{"compound": "pristine copper (111) substrate", "system": "surface Cu atom (bonded to 9 Cu, and to Sb of the adsorbate; level with the adsorbate-free surface's top heavy atom; one of 2 alike) beside intact adsorbed Sb(NMe2)3, coverage 1.14 per nm²", "method": "r2SCAN+rVV10", "minimum bond distance r_min(Cu–Cu) [Å]": 2.47, "maximum bond distance r_max(Cu–Cu) [Å]": 2.62, "Cu(surface)-Sb(adsorbate) bond distance [Å]": 2.63}